We ran r²SCAN on PrFe4B4 in P42/n (remark: 4f moments left out) and found that its net magnetic moment μ is 0.00 μB/atom.

When Gd2CuO4 in I4/mmm is calculated with r²SCAN+U, the net magnetic moment μ is 0.00 μB/atom.

When FeSn2 in P6222 is calculated with r²SCAN, the net magnetic moment μ is 0.75 μB/atom.

We ran r²SCAN on Zr2N2Po in P63/mmc and found that its net magnetic moment μ is 0.00 μB/atom.

When Sr3Ag11 in Immm is calculated with r²SCAN, the net magnetic moment μ is 0.00 μB/atom.

When AgCdInSe3 in C2221 is calculated with r²SCAN, the net magnetic moment μ is 0.00 μB/atom.

When CaYSi2 in Amm2 is calculated with r²SCAN+rVV10, the net magnetic moment μ is 0.00 μB/atom.

We ran r²SCAN on Zn4MnSe4S in Imm2 and found that its net magnetic moment μ is 0.00 μB/atom.

We ran r²SCAN on Ca2Pb3Bi3 in Pmmm and found that its net magnetic moment μ is 0.00 μB/atom.

We ran r²SCAN+U on VSiO3 in C2/c and found that its net magnetic moment μ is 0.00 μB/atom.

We ran r²SCAN on Li7Nb8O24 in P1 (remark: the magnetic order is undecided) and found that its net magnetic moment μ is 0.03 μB/atom.

When Dy2BC in Cmcm is calculated with r²SCAN (remark: 4f moments left out), the net magnetic moment μ is 0.00 μB/atom.

We ran r²SCAN+rVV10 on LiSr2ReN4 in P21/m and found that its net magnetic moment μ is 0.00 μB/atom.

When Ti2Cr2C3 in C2/m is calculated with r²SCAN, the net magnetic moment μ is 0.00 μB/atom.

When Mg6GeO8 in Fm-3m is calculated with r²SCAN, the net magnetic moment μ is 0.00 μB/atom.

When ordered ZrIn0.8Al0.2 in P4/mmm is calculated with r²SCAN, the net magnetic moment μ is 0.00 μB/atom.